compound	space group	system	functional	E_vac − EF [eV]
purple plague (AuAl2)	#225	(110) slab, 4.3 Å thick layer	PBE	4.47